{"compound": "Y2Cr2CoAl", "space_group": "C2/m", "method": "PBEsol+DMFT", "maximum long-time d-shell magnetic moment in the paramagnetic phase [Bohr magnetons]": 1.194, "largest instantaneous d-shell magnetic moment [Bohr magnetons]": 2.426, "ratio of the quasiparticle effective mass to the band mass": 1.851}
{"compound": "CoGePt", "system": "(010)-cut slab, approximately 9 Å thick, indexed in the ordered unit cell, with Ru on the outermost Co sites", "method": "hybrid DFT (HSE06)", "DOS near E_F (about ±0.2 eV) [states/eV per atom]": 0.315, "degree of spin polarisation around E_F [%]": 2.03, "largest local magnetic moment (spin contribution) [Bohr magnetons]": 1.918}
{"compound": "Hf3S5Se5Sn2", "space_group": "No. 156", "system": "neutral S_Sn center (site 2 of 2), cell size N_atoms = 45", "method": "DFT (r2SCAN)", "theoretical maximum gap around the Fermi energy [eV]": 0.784, "theoretical gap between the highest occupied and lowest unoccupied levels [eV]": 0.784}
{"compound": "Cs2F4V", "space_group": "No. 139", "system": "(0 0 1) surface plane, 14.6-Å-thick slab", "method": "hybrid DFT (HSE06)", "remark": "not the ground state", "ionization potential (IP) [eV]": 2.12}
{"compound": "AlCr4", "space_group": "No. 87", "method": "HSE03", "theoretical band gap [eV]": 0.00}
{"compound": "F6PdSr", "space_group": "No. 148", "system": "neutral Sr_i center, cell size N_atoms = 32", "method": "DFT (r2SCAN)", "maximum host-atom displacement [Å]": 0.996}
{"compound": "B4AsP3", "space_group": "P-43m", "method": "r2SCANh", "remark": "doubtful: it includes the strain energy of another functional's geometry", "alloy formation enthalpy from the F-43m parent compounds BP and BAs [meV/atom]": 12.17}
{"compound": "AlCa2Zn3", "space_group": "No. 194", "system": "(10-10) surface plane, 14.5-Å-thick slab", "method": "DFT (r2SCAN)", "average nearest-neighbor distance [Å]": 2.830, "film thickness measured between the outermost atomic centers [Å]": 13.27, "minimum nearest-neighbour distance [Å]": 2.639}
{"compound": "S3Se2Zn5", "space_group": "No. 44", "system": "(1 0 0) surface plane, 5.8-Å-thick slab", "method": "DFT (r2SCAN)", "ionization potential (IP) [eV]": 6.11}
{"compound": "Ga2Sr5", "space_group": "No. 15", "system": "(0 0 1) surface plane, 12.1-Å-thick slab", "method": "hybrid DFT (HSE06)", "theoretical band gap [eV]": 0.00}
{"compound": "MoV", "system": "(001)-cut slab, ~12 Å slab cut parallel to {100} of the cubic parent structure, with Re occupying the outermost Mo sites", "method": "DFT (r2SCAN)", "theoretical band gap [eV]": 0.00}
{"compound": "CCrMoN", "space_group": "No. 156", "system": "(11-20) surface plane, 5.6-Å-thick slab", "method": "r2SCAN+rVV10", "remark": "doubtful: it includes the strain energy of another functional's geometry", "surface energy σ [J/m²]": 2.88}
{"compound": "Ca3Ni4Sn4", "space_group": "No. 217", "system": "neutral Vac_Ni center, relative to the pure elements, supercell of 33 atoms", "method": "vdW-DF-C09", "remark": "doubtful: it includes the strain energy of another functional's geometry", "defect formation enthalpy ΔH_f [eV]": 0.74}
{"compound": "Nb6FePd", "space_group": "Pm-3", "method": "OFR2", "volume per atom [Å³ per atom]": 16.4}
{"compound": "Mo8Ru", "space_group": "No. 139", "system": "neutral Ru_Mo center (next to 8 Mo), cell size N_atoms = 27", "method": "v2-sregTM", "DOS near E_F (about ±0.4 eV) [states/eV per atom]": 0.918}
{"compound": "BiAs3S6", "space_group": "P21/m", "system": "sheet, 1 layer", "method": "N12", "remark": "doubtful: it includes the strain energy of another functional's geometry", "ΔE_f [eV atom⁻¹]": -0.11}
{"compound": "BaBiHMg", "space_group": "No. 156", "system": "(11-20) surface plane, 4.8-Å-thick slab", "method": "DFT-PBEsol", "surface energy σ [J/m²]": 0.66}
{"compound": "iridium diboride", "space_group": "No. 59", "system": "(0 0 1) surface plane, 8.0-Å-thick slab", "method": "DFT-PBEsol", "DOS near E_F (about ±0.2 eV) [states/eV per atom]": 0.402}
{"compound": "WMo2O6", "space_group": "P42/mnm", "system": "(100) surface, 7.4 Å film", "method": "DFT (r2SCAN)", "electron work function [eV]": 6.16}
{"compound": "YInSe3", "space_group": "R3c", "system": "(11-20) surface, 3.5 Å film", "method": "hybrid DFT (HSE06)", "theoretical band gap [eV]": 1.39}
{"compound": "Hf2SiZn", "space_group": "No. 11", "method": "DFT (r2SCAN)", "ΔE_f [eV atom⁻¹]": -0.59}
{"compound": "Y2Ni2Sn", "space_group": "Immm", "system": "(010) surface, 11.1 Å film", "method": "r2SCAN+rVV10", "surface energy σ [J/m²]": 1.47}
{"compound": "AsLi6PS2Se6", "space_group": "No. 8", "method": "LAK", "electron effective mass [m_e]": 1.11}
{"compound": "cubic calcium metasilicate perovskite", "system": "Ti_Ca center, 1/8 substitution", "method": "mBEEF", "theoretical maximum gap around the Fermi energy [eV]": 3.077, "theoretical gap between the highest occupied and lowest unoccupied levels [eV]": 1.549}
{"compound": "CaGeP2Sn", "space_group": "No. 160", "method": "HSE03", "median ħω of optical transitions [eV]": 2.864}
{"compound": "potassium germyl", "space_group": "No. 11", "method": "PET-OMAD-S (machine-learned potential)", "K_0 [GPa]": 12}
{"compound": "MoCoNi", "space_group": "P3m1", "system": "(11-20) surface, 3.9 Å film", "method": "DFT-PBEsol", "theoretical band gap [eV]": 0.00}
{"compound": "N5Ta4", "space_group": "No. 87", "system": "(1 0 0) surface plane, 13.6-Å-thick slab", "method": "hybrid DFT (HSE06)", "theoretical band gap [eV]": 0.00}
{"compound": "Pt2S3", "space_group": "R-3m", "system": "neutral S vacancy (site 1 of 3), 30-atom cell", "method": "r2SCAN+D3(BJ)+SOC", "DOS near E_F (about ±0.4 eV) [states/eV per atom]": 0.304}
{"compound": "H3LiMg", "space_group": "No. 148", "system": "(11-20) surface plane, 7.4-Å-thick slab", "method": "hybrid DFT (HSE06)", "film thickness measured between the outermost atomic centers [Å]": 6.710, "minimum nearest-neighbour distance [Å]": 1.833}
{"compound": "PdRb2SSe", "space_group": "No. 36", "method": "DFT-PBEsol", "remark": "doubtful", "hole conductivity effective mass (directional harmonic mean) [m_e]": 1.743}
{"compound": "GaLa2Ni2", "space_group": "No. 15", "method": "DFT (r2SCAN)", "DOS near E_F (about ±0.4 eV) [states/eV per atom]": 0.694}